DFT results

PET-MAD (a learned potential) gives Si hopping along O-Si⁴⁺-O at a Si(111)/SiO2 interface, model A (around 27: Si-O-Si 148° and 152°) a formation energy (reference: atom in c-Si) of 4.24 eV and an E_final − E_initial for the jump of 0.533 eV.